Crystal & System & Method & Mean N–N distance (defect N to 3 neighbours) [Å] & net integrated spin magnetization [μ_B] \\
\hline
wurtzite AlN & N-on-Al antisite, charge +1, Cs symmetry & r²SCAN & 1.509 & 1 \\